{"formula": "wurtzite AlN", "case": "Fe at the Al position (Fe_Al), charge +1, spin 2, about C3v symmetry, nucleus: Al with 4 N at 1.88 to 1.94 Å, 3.06 Å from the atom with the most spin, mean of 3 alike", "xc": "hybrid DFT (HSE06)", "remark": "the isotropic part lacks core polarization", "²⁷Al Fermi contact coupling A_iso [MHz]": 2.72, "²⁷Al anisotropic hyperfine constant b (A∥ = a + 2b) [MHz]": 0.68}
{"formula": "sapphire (Al2O3)", "case": "Au interstitial defect (Au_i), charge 0, spin 1/2, about C1 symmetry, nucleus: Al with 5 O at 1.77 to 1.99 Å, 2.41 Å from the atom with the most spin", "xc": "r²SCAN on HSE06 geometries", "remark": "this charge is never the stable one; the isotropic part lacks core polarization", "²⁷Al Fermi contact coupling A_iso [MHz]": 64.0, "²⁷Al anisotropic hyperfine constant b (A∥ = a + 2b) [MHz]": 4.51}